Simulation summary

[rev-vdW-DF2] C₂H₆* dissociation to 2 CH₃* on the Si termination of Mo₅Si₃(110) (remark: not checked against measurements): surface reaction energy ΔE, each adsorbate in its own cell = -0.27 eV
[r²SCAN] amorphous In-Ga-Zn oxide (In:Ga:Zn = 4:1:1), O atom (bonded to 3 In and 1 Ga; to 3 In without the defect; 3.83 Å from the defect) at interstitial H (charge -1; as a hydroxyl; nearest metals In at 2.5 Å, In at 2.7 Å, In at 2.8 Å, In at 3.2 Å and In at 3.3 Å) (remark: not checked against measurements; a learned potential made the glass; metals trap two of the electrons, and in HSE06 such forms are almost never as stable as charge +1; includes a lasting rearrangement of the glass; without the cell's charged background, about 0.2 eV higher per unit of positive charge; with the core hole its sign may differ): O 1s BE shift (initial state only) vs. mean O BE of the defect-free film = -0.18 eV, O 1s binding energy shift without final-state effects, relative to the same atom in the absence of the defect = 0.01 eV
[GGA-PBEsol] dimerized Ge(100)-(2×1) slab with one Ge–SH and one Ge–H bond per dimer (all Ge–SH on the same side of the row), band of the Ge-H stretch of GeH bonded to three Ge (one mode per cell) at the reacting site after the step S-H* + MoO2Cl2 → S-MoO2Cl* + HCl, simulation cell of 1.3 nm² (remark: not checked against measurements; the product may have lower forms; rough, from few k-points): I_IR per cell (in-plane, x + y) = 86 km/mol
[HSE06] beta-silicon nitride in P6₃/m, no. 176, defect pair of a substitutional carbon impurity at the silicon site and a substitutional magnesium impurity at the silicon site (CSi–MgSi), most stable geometry for each charge state (remark: not checked against measurements): P_min (q = 0), lowest principal value of the elastic dipole tensor P_ij (P > 0 for expansion) = -10.9 eV, middle principal value of the elastic dipole tensor P_ij at q = 0 (positive = expands the crystal) = -1.4 eV, maximum eigenvalue of the elastic dipole tensor P_ij for q = 0 (positive = expansive) = 20.8 eV
[HSE06 ΔSCF on r²SCAN+rVV10 geometries] hydroxylated wurtzite ZnO(0001) (5.6 bridging OH/nm²), N atom (bonded to 2 C and Si, and to Zn of the surface; one of 2 alike) of intact adsorbed SiMe2(NMe2)2, surface coverage 0.92 nm⁻² (remark: its lab check passed, but had no case like this; the slab has an unscreened polarization field; the slab's own field lowers the top's lines by roughly 0.2 eV against the substrate's; a bond of the surface opens): BE(N 1s) relative to E_vac of the surface prior to adsorption (single-line experimental calibration) = 402.33 eV
[r²SCAN+rVV10//rev-vdW-DF2] SiCl₄* → SiCl₃* + Cl* step on Ni/Si-terminated NiSi(111) carrying 0.6 preadsorbed 1,4-diisopropyl-1,4-diazabutadiene (iPr-dad) ligands per nm², 1.54 nm² cell, iPr-dad: 1,4-diisopropyl-1,4-diazabutadiene (remark: the same calculation in rev-vdW-DF2 missed its lab check on clean surfaces' barriers; the saddle is mainly another motion than the bond's breaking; the clean surface's cell may differ in width): E_TS(covered) − E_TS(clean), both relative to the gas phase = -0.23 eV
[ωB97M-V/SMD//B3LYP-D4] scission of the hafnium–oxygen bond of Hf(OH)₃-OTi(OH)₃, a cluster model of doped or mixed HfO₂, by HF in water, pathway with the entering group first bound to the metal, at 1 M etchant with 3 more explicit waters (remark: this method missed its lab check; includes the metal's uptake of water; the metal may hold too few waters; forms with a further bridge, which can be much lower, were left out): ΔG of the second intermediate vs. separated reactants (bond intact, new ligand other than H2O on the metal, 25 °C) = -85.3 kJ mol⁻¹
[r²SCAN] an extra Br atom in amorphous Ti42Si8N50, in one cell, at the most stable site, with nearby atoms Ti 2.50, Ti 2.60, Ti 2.71, Ti 2.84, Ti 3.12 Å away, without zero-point energy (remark: not checked against measurements; a site's energy may be too low, if the glass itself settled; a most stable site has a host atom moved to another place, and a lower one may have been missed; a learned potential made the glass): solution energy E_sol at the lowest-energy site (per atom, referenced to Br₂ gas) = -1.35 eV
[r²SCAN+rVV10//rev-vdW-DF2] the reaction Zr(CH3)2* + H* → Zr(CH3)* + CH4* on Al-terminated D023-ZrAl3(110) (remark: the same calculation in rev-vdW-DF2 missed its lab check; the saddle is only one stage's, and another may be higher; DFT didn't follow the whole path): activation barrier from reactants adsorbed at infinite separation = 0.95 eV
[rev-vdW-DF2//r²SCAN+rVV10] α-cristobalite SiO2(101) with 4.9 single silanols per nm², reaction O-SiH2(NHtBu)* + NH3 → O-SiH(NH2)(NHtBu)* + H2 (co-reactant's ligand exchange; following O-H* + SiH2(NHtBu)2 → O-SiH2(NHtBu)* + tBuNH2; the grafted Si is bonded to one O of the surface), 1.63 nm² cell (remark: r2SCAN+rVV10 missed its lab check on barriers; a higher saddle may lie on the way): energy barrier relative to the adsorbed reactants = 1.44 eV, transition-state energy relative to the separated reactants = 0.79 eV
[r²SCAN] amorphous In-Zn oxide (In:Zn = 1:3), O atom (of a hydroxyl; neighbours Zn at 1.94 Å (which has 4 O), Zn at 2.14 Å (5 O), In at 2.45 Å (4 O); H at 0.977 Å; 0.98 Å from the defect) at interstitial H (charge -1; as a hydroxyl; nearest metals Zn at 2.4 Å, Zn at 2.9 Å, In at 2.9 Å, Zn at 2.9 Å and In at 3.0 Å) (remark: not checked against measurements; a learned potential made the glass; it may ionize in a larger cell; metals trap two of the electrons, and in HSE06 such forms are almost never as stable as charge +1; includes a lasting rearrangement of the glass; without the cell's charged background, about 0.2 eV higher per unit of positive charge; with the core hole its sign may differ): O 1s BE shift (initial state only) vs. mean O BE of the defect-free film = 0.60 eV, O 1s binding energy shift without final-state effects, relative to the same atom in the absence of the defect = 0.94 eV
[r²SCAN] a-InGaZnO (In:Ga:Zn = 3:1:2), O atom (bonded to 3 In and 1 Zn; 3.37 Å from the defect) at an O vacancy holding one H (charge -1; as H on metal; the missing O was bonded to 1 In and 2 Zn; nearest metals Zn at 1.8 Å, In at 1.9 Å, Zn at 1.9 Å, In at 3.1 Å and Ga at 3.5 Å) (remark: such values missed their lab check; a learned potential made the glass; it may ionize in a larger cell; metals trap two of the electrons, and in HSE06 such forms are almost never as stable as charge +1): ¹⁷O quadrupole coupling constant (C_Q) = 1.89 MHz, EFG tensor asymmetry = 0.30
[r²SCAN-D4/SMD//B3LYP-D4] wet-etch step in which HF in water breaks the W-O bond of the WO₃ cluster model WO₂(OH)-OWO₂OH, no explicit water beyond the model, etchant concentration 1 mol·L⁻¹, initial binding of the new group at the metal (remark: this method missed its lab check; the change with temperature is unreliable; the metal has fewer neighbors than in many solids, so may react far more easily than its film; the metal may hold too few waters; ωB97M-V's barriers on metals are below measured ones; forms with a further bridge, which can be much lower, were left out): log10 k (Eyring, per bond, k in s⁻¹, 80 °C, 1 M etchant) = 6.3
[RPBE on r²SCAN+rVV10 geometries] wurtzite-type Al₀.₈₆Sc₀.₁₄N(0001) capacitor with N-terminated TaN(111) electrodes at zero bias, monodomain ordered-alloy ferroelectric (zigzag minority-cation chains) 8 cation layers thick, B1 TaN constrained to its in-plane lattice, abrupt interfaces (remark: not checked against measurements; an electrode reconstructed): out-of-plane electric field E_film (negative if opposed to the polarization P) = -0.4 MV/cm
[r²SCAN+rVV10] hydroxylated monoclinic ZrO₂ (1̄11) facet with 4.5 μ-OH groups per nm², C atom (bonded to 2 F and C, and to O of the surface) of intact adsorbed hexafluorobutadiene, surface coverage 0.75 nm⁻²: shortest C-F bond distance = 1.36 Å, longest C–F bond length = 1.46 Å, bonded C–C distance = 1.51 Å, C–O bond length to the surface = 1.34 Å, vertical offset Δz from the highest non-H atom of the pre-adsorption surface = 0.6 Å
[HSE06] cubic CdMg₃Te₄ in P4̄3m, no. 215, substitutional ruthenium impurity at the cadmium site (RuCd), ordered alloy, chemical potentials referenced to the elemental phases (remark: a hybrid suits this metal reservoir poorly; not checked against measurements): ΔH_f (E_F = E_VBM + E_g/2) = 2.56 eV, equilibrium charge state for a mid-gap Fermi level = 0.00 e, E_form at the VBM (q = +2) = 1.72 eV, E_form at the VBM (q = +1) = 1.97 eV, E_form at the VBM (q = 0) = 2.56 eV, E_form at the VBM (q = -1) = 4.30 eV